{"compound": "one Al atom on free-standing monolayer 1H-MoS2 with two S vacancies, one in each face and as close as they can be, at 6% biaxial tension", "system": "at its deepest site", "method": "r2SCAN+rVV10", "vertical distance from the sheet midplane [Å]": 1.18, "Bader partial charge of aluminum [e]": 1.31, "Hirshfeld atomic spin moment, Al [Bohr magnetons]": 0.00, "net spin moment [Bohr magnetons]": 1, "minimum Al–Mo distance [Å]": 2.52}
{"compound": "one chromium atom on free-standing graphene with a double vacancy whose 4 edge atoms are replaced by oxygen", "system": "transition state for permeation through the layer", "method": "r2SCAN+rVV10", "vertical distance from the sheet midplane [Å]": 0.00, "Bader partial charge of chromium [e]": 1.45, "minimum Cr–O distance [Å]": 1.93, "energy cost of deforming the sheet [eV]": 0.78}
{"compound": "lone rhenium adatom on suspended monolayer graphene with a subnanometre one-ring pore (six C atoms removed) whose 6 edge atoms are each capped by one fluorine atom", "system": "where the adatom comes to rest", "method": "r2SCAN+rVV10", "remark": "this method missed its lab check", "vertical distance from the sheet midplane [Å]": 2.04}
{"compound": "one Zn atom on free-standing monolayer 1H-WSe2 with two neighbouring empty Se columns", "system": "at the transition state for passing through", "method": "r2SCAN+rVV10", "vertical distance from the sheet midplane [Å]": 0.00, "Bader partial charge of zinc [e]": 0.06, "Hirshfeld atomic spin moment, Zn [Bohr magnetons]": 0.00, "net spin moment [Bohr magnetons]": 0, "minimum Zn–W distance [Å]": 2.47, "energy cost of deforming the sheet [eV]": 2.65}
{"compound": "single Y atom on freestanding graphene with a four-atom vacancy (one C atom and its three neighbours missing)", "system": "at the preferred binding site", "method": "r2SCAN+rVV10", "vertical distance from the sheet midplane [Å]": 0.44, "Bader partial charge of yttrium [e]": 1.98, "Hirshfeld atomic spin moment, Y [Bohr magnetons]": 0.12, "net spin moment [Bohr magnetons]": 1, "minimum Y–C distance [Å]": 2.33}
{"compound": "one Ni atom on free-standing pristine monolayer 1T-PtS2", "system": "at the transition state for passing through", "method": "r2SCAN+rVV10", "vertical distance from the sheet midplane [Å]": 0.08, "Bader partial charge of nickel [e]": 0.64, "Hirshfeld atomic spin moment, Ni [Bohr magnetons]": 0.77, "net spin moment [Bohr magnetons]": 0, "minimum Ni–S distance [Å]": 2.11, "minimum Ni–Pt distance [Å]": 2.28}
{"compound": "one Ga atom on free-standing graphene with a four-atom vacancy (one C plus its three nearest neighbours removed) whose 6 rim atoms each carry one H", "system": "where the adatom comes to rest", "method": "r2SCAN+rVV10", "remark": "this method missed its lab check", "vertical distance from the sheet midplane [Å]": 1.79}
{"compound": "single Sc atom on freestanding pristine monolayer PtSe2 in the 1T phase", "system": "transition state for permeation through the layer", "method": "r2SCAN+rVV10", "vertical distance from the sheet midplane [Å]": 1.33, "Bader partial charge of scandium [e]": 1.67, "minimum Sc–Se distance [Å]": 2.52, "minimum Sc–Pt distance [Å]": 2.55, "energy cost of deforming the sheet [eV]": 3.09}
{"compound": "one Rh atom on free-standing monolayer 1H-MoS2 with O in place of both S atoms of one column", "system": "at the transition state for passing through", "method": "r2SCAN+rVV10", "vertical distance from the sheet midplane [Å]": 0.44, "Bader partial charge of rhodium [e]": 0.16, "Hirshfeld atomic spin moment, Rh [Bohr magnetons]": 0.12, "net spin moment [Bohr magnetons]": 1, "minimum Rh–S distance [Å]": 2.24, "minimum Rh–Mo distance [Å]": 2.33}
{"compound": "single Ta atom on freestanding pristine monolayer HfS2 in the 1T phase", "system": "where the adatom comes to rest", "method": "r2SCAN+rVV10", "remark": "this method missed its lab check", "vertical distance from the sheet midplane [Å]": 2.27}
{"compound": "single In atom on freestanding 1H-MoSe2 monolayer with an Se divacancy formed by removing the top and bottom Se atoms of one column", "system": "where the adatom comes to rest", "method": "r2SCAN+rVV10", "remark": "this method missed its lab check", "vertical distance from the sheet midplane [Å]": 2.92}
{"compound": "single Cu atom on freestanding 1H-WS2 monolayer with an S divacancy formed by removing the top and bottom S atoms of one column", "system": "transition state for permeation through the layer", "method": "r2SCAN+rVV10", "vertical distance from the sheet midplane [Å]": 0.00, "Bader partial charge of copper [e]": -0.61, "Hirshfeld atomic spin moment, Cu [Bohr magnetons]": 0.04, "net spin moment [Bohr magnetons]": 1, "minimum Cu–W distance [Å]": 2.17, "energy cost of deforming the sheet [eV]": 4.14}
{"compound": "one In atom on unsupported monolayer h-BN with a four-atom pore (one N and its three neighbours missing)", "system": "where the adatom comes to rest", "method": "r2SCAN+rVV10", "remark": "this method missed its lab check", "vertical distance from the sheet midplane [Å]": 0.01}
{"compound": "one Ir atom on free-standing pristine graphene", "system": "at the transition state for passing through", "method": "r2SCAN+rVV10", "vertical distance from the sheet midplane [Å]": 0.50, "Bader partial charge of iridium [e]": 0.71, "Hirshfeld atomic spin moment, Ir [Bohr magnetons]": 0.06, "net spin moment [Bohr magnetons]": 1, "minimum Ir–C distance [Å]": 1.92, "energy cost of deforming the sheet [eV]": 13.92}
{"compound": "isolated Bi atom on substrate-free 1T-HfSe2 single layer with a cross-layer Se vacancy pair on nearest-neighbour top and bottom sites", "system": "transition state for permeation through the layer", "method": "r2SCAN+rVV10", "vertical distance from the sheet midplane [Å]": 0.00, "Bader partial charge of bismuth [e]": -0.48, "minimum Bi–Hf distance [Å]": 2.70, "energy cost of deforming the sheet [eV]": 1.11}
{"compound": "one krypton atom on defect-free free-standing hexagonal bilayer SiO2", "system": "at the penetration transition state", "method": "r2SCAN+rVV10", "distance d from the membrane midplane [Å]": 2.07, "AIM atomic charge q(Kr) [e]": 0.01, "nearest-neighbor distance from guest Kr to sheet O [Å]": 2.77, "nearest-neighbor distance from guest Kr to sheet Si [Å]": 3.11, "pore expansion (mean in-plane displacement of the nearest atoms away from the guest) [Å]": 0.09, "largest shift in position of a sheet atom [Å]": 0.16}
{"compound": "one Cr atom on unsupported monolayer h-BN with a four-atom pore (one N and its three neighbours missing)", "system": "where the adatom comes to rest", "method": "r2SCAN+rVV10", "remark": "this method missed its lab check", "vertical distance from the sheet midplane [Å]": 0.01}
{"compound": "single Ga adatom on a free-standing pristine hexagonal SiO2 bilayer", "system": "transition state for permeation through the layer", "method": "r2SCAN+rVV10", "vertical distance from the sheet midplane [Å]": 1.29, "Bader partial charge of gallium [e]": 0.10, "Hirshfeld atomic spin moment, Ga [Bohr magnetons]": 0.62, "net spin moment [Bohr magnetons]": 1, "minimum Ga–O distance [Å]": 2.79, "minimum Ga–Si distance [Å]": 3.10}
{"compound": "single Au atom on freestanding monolayer h-BN with a divacancy", "system": "where the adatom comes to rest", "method": "r2SCAN+rVV10", "remark": "this method missed its lab check", "vertical distance from the sheet midplane [Å]": 0.52}
{"compound": "single Sn atom on freestanding 1H-NbS2 monolayer with an S divacancy formed by removing the top and bottom S atoms of one column", "system": "transition state for permeation through the layer", "method": "rev-vdW-DF2", "vertical distance from the sheet midplane [Å]": 1.04, "Bader partial charge of tin [e]": 0.06, "Hirshfeld atomic spin moment, Sn [Bohr magnetons]": 0.00, "net spin moment [Bohr magnetons]": 0, "minimum Sn–Nb distance [Å]": 2.73, "energy cost of deforming the sheet [eV]": 1.87}
{"compound": "one Ru atom on a perfect GaSe monolayer without a substrate", "system": "at the preferred binding site", "method": "r2SCAN+rVV10", "vertical distance from the sheet midplane [Å]": 0.00, "Bader partial charge of ruthenium [e]": -0.54, "Hirshfeld atomic spin moment, Ru [Bohr magnetons]": 0.00, "net spin moment [Bohr magnetons]": 0, "minimum Ru–Ga distance [Å]": 2.48, "minimum Ru–Se distance [Å]": 2.67}
{"compound": "one Cu atom on free-standing pristine monolayer h-BN, at 4% biaxial tension", "system": "at the transition state for passing through", "method": "r2SCAN+rVV10", "vertical distance from the sheet midplane [Å]": 0.95, "Bader partial charge of copper [e]": 0.60, "Hirshfeld atomic spin moment, Cu [Bohr magnetons]": 0.08, "net spin moment [Bohr magnetons]": 1, "minimum Cu–N distance [Å]": 1.88, "minimum Cu–B distance [Å]": 1.93}
{"compound": "one Pd atom on free-standing monolayer 1H-MoS2 with Re in place of one Mo", "system": "at the transition state for passing through", "method": "r2SCAN+rVV10", "vertical distance from the sheet midplane [Å]": 0.00, "Bader partial charge of palladium [e]": 0.06, "Hirshfeld atomic spin moment, Pd [Bohr magnetons]": 0.11, "net spin moment [Bohr magnetons]": 1, "minimum Pd–S distance [Å]": 2.31, "minimum Pd–Re distance [Å]": 2.47}
{"compound": "lone chromium atom on a free-standing one-layer 1H-WS2 membrane with a small pore of two neighbouring missing S columns", "system": "transition state for permeation through the layer", "method": "r2SCAN+rVV10", "remark": "a lower path may be missing", "vertical distance from the sheet midplane [Å]": 0.57, "Bader partial charge of chromium [e]": 0.41, "Hirshfeld atomic spin moment, Cr [Bohr magnetons]": 0.17, "net spin moment [Bohr magnetons]": 0, "minimum Cr–W distance [Å]": 2.19, "minimum Cr–S distance [Å]": 2.45}
{"compound": "one Co atom on free-standing pristine monolayer 1H-WSe2, at 6% biaxial tension", "system": "at the preferred binding site", "method": "r2SCAN+rVV10", "vertical distance from the sheet midplane [Å]": 0.64, "Bader partial charge of cobalt [e]": 0.13, "Hirshfeld atomic spin moment, Co [Bohr magnetons]": 1.02, "net spin moment [Bohr magnetons]": 1, "minimum Co–W distance [Å]": 2.36, "minimum Co–Se distance [Å]": 2.37}
{"compound": "isolated Au atom on free-standing monolayer 1H-MoS2 with one Nb-for-Mo substitution", "system": "where the adatom comes to rest", "method": "r2SCAN+rVV10", "remark": "this method missed its lab check", "vertical distance from the sheet midplane [Å]": 3.69}
{"compound": "one Pt atom on free-standing monolayer 1H-MoSe2 with one Mo vacancy", "system": "where it lands", "method": "r2SCAN+rVV10", "remark": "this method missed its lab check", "vertical distance from the sheet midplane [Å]": 0.24}
{"compound": "one Co atom on free-standing monolayer h-BN with a four-atom hole (one N and its three neighbours) whose 6 rim atoms are replaced by O", "system": "at the transition state for passing through", "method": "r2SCAN+rVV10", "vertical distance from the sheet midplane [Å]": 0.00, "Bader partial charge of cobalt [e]": 0.26, "Hirshfeld atomic spin moment, Co [Bohr magnetons]": 1.41, "net spin moment [Bohr magnetons]": 1, "minimum Co–O distance [Å]": 2.16, "energy cost of deforming the sheet [eV]": 0.06}
{"compound": "single Al atom on freestanding pristine monolayer PtS2 in the 1T phase", "system": "where the adatom comes to rest", "method": "r2SCAN+rVV10", "remark": "this method missed its lab check", "vertical distance from the sheet midplane [Å]": 2.73}
{"compound": "single Sb atom on freestanding 1H-NbS2 monolayer with an S divacancy formed by removing the top and bottom S atoms of one column", "system": "transition state for permeation through the layer", "method": "rev-vdW-DF2", "vertical distance from the sheet midplane [Å]": 0.25, "Bader partial charge of antimony [e]": -0.39, "Hirshfeld atomic spin moment, Sb [Bohr magnetons]": 0.00, "net spin moment [Bohr magnetons]": 0, "minimum Sb–Nb distance [Å]": 2.60, "energy cost of deforming the sheet [eV]": 2.27}
{"compound": "one Bi atom on free-standing pristine monolayer GaSe", "system": "where it lands", "method": "r2SCAN+rVV10", "remark": "this method missed its lab check", "vertical distance from the sheet midplane [Å]": 5.45}
{"compound": "one Ar atom on free-standing monolayer 1H-WS2 with two S vacancies, one in each face and as close as they can be", "system": "physisorbed", "method": "r2SCAN+rVV10", "distance d from the membrane midplane [Å]": 4.05, "in-plane offset d∥ relative to the defect center [Å]": 0.02, "AIM atomic charge q(Ar) [e]": -0.01, "nearest-neighbor distance from guest Ar to sheet W [Å]": 4.37, "nearest-neighbor distance from guest Ar to sheet S [Å]": 3.93, "largest shift in position of a sheet atom [Å]": 0.00}